Calculated properties

With rVV10, we obtain for CrTa3Zr2 (No. 166) (+1.2% uniaxial strain along [1-100]) a DOS within ~0.2 eV of E_F of 1.502 states/eV per atom.
Calculations on Ag3Ni6Ru (No. 156) with r²SCAN yield a DOS within ~0.2 eV of E_F of 0.913 states/eV per atom, a spin polarization around the Fermi energy of -42.23 % and a maximum local spin moment of 0.837 Bohr magnetons.
With LDA (VWN), we obtain for NbSbTe (P4/nmm) a DOS within ~0.2 eV of E_F of 1.070 states/eV per atom.
With optB88-vdW, we obtain for Ag5ZrSc4 (No. 123) a DOS within ~0.2 eV of E_F of 0.973 states/eV per atom.